A surface Al atom (bonded to 9 Al, and to C of the adsorbate; 0.2 Å above the adsorbate-free surface's top heavy atom) beside intact adsorbed acetic acid on bare Al(111) (coverage 0.91 per nm²) was studied in r²SCAN+rVV10, where its minimum Al–Al bond length equals 2.76 angstrom, its longest Al–Al bond length equals 3.01 angstrom and its interatomic distance of the Al-C bond (substrate to adsorbate) equals 2.10 angstrom.